DFT results

At the SevenNet-l3i5+D3(BJ) (machine-learned potential) level, Ti3SiO8 in P3m1 (remark: doubtful: the cell and its end members may not have kept one structure) shows an energy of mixing ΔE_mix (reference states: SiO2 and TiO2, both in space group P63/mmc) of 9.812 meV atom⁻¹.